HSE run on zinc-blende GaP (F-43m), Si on P's site, charge 0, spin 1/2, about Cs symmetry, nucleus: P with 4 Ga at 2.36 to 2.39 Å, 3.82 Å from the atom with the most spin, mean of 2 alike (remark: probably depends on the cell's size; sensitive to the k-mesh; the isotropic part lacks core polarization) finished: isotropic ³¹P hyperfine coupling a = 25.6 MHz, axial ³¹P hyperfine coupling b (A∥ = a + 2b) = 21.5 MHz